{"compound": "ScHg2TlF6", "space_group": "Pmmm", "method": "r²SCAN+rVV10", "formation energy per atom [eV/atom]": -2.62}